DFT results

rev-vdW-DF2 on r2SCAN+rVV10 geometries gives the reaction Si-O + NH3 → Si-NH2 + H-O of one molecule with one Si-O bond in densified form of amorphous SiO2 (site-averaged over 3 representative bonds) (remark: barely checked against measurements; the glass is a bond-switching model; probably about 0.2 eV too low, to judge by coupled cluster on molecules; at some sites the attacked bond doesn't fully break; at some sites a higher saddle may lie on the way) a reaction barrier measured from the free molecule and the empty glass of 2.27 eV.
PBE0-D3(BJ)//ωB97X-D3(BJ) predicts that the gas-phase oxidative addition RhCl(CO)2 + GeH4 → RhH(GeH3)Cl(CO)2 (remark: the same calculation in ωB97M-V missed its lab check on transition metals' reaction enthalpies) has a ΔH_rxn at 298 K of -74.4 kJ/mol.